DFT results

| crystal | space group | case | theory | remark | electron-phonon coupling constant λ | transport electron-phonon coupling constant λ_tr (along a) | transport electron-phonon coupling constant λ_tr (along b) | transport electron-phonon coupling constant λ_tr (along c) | logarithmic average phonon energy ω_log [meV] |
|---|---|---|---|---|---|---|---|---|---|
| orthorhombic Nb₅B₆ | Cmmm, No. 65 | a < b setting | RPBE | not checked against measurements | 0.319 | 0.315 | 0.329 | 0.330 | 34.7 |